compound	space group	theory	field gradient Vzz (Ni) [×10²¹ V/m²]	field gradient's asymmetry (Ni)	quadrupole coupling size (Ni) [MHz]	highest NQR line (Ni) [MHz]	field gradient Vzz (Ag) [×10²¹ V/m²]	field gradient's asymmetry (Ag)
NiAgSb4	P21/c	r2SCAN meta-GGA	-1.86	0.40	7.28	3.73	1.63	0.27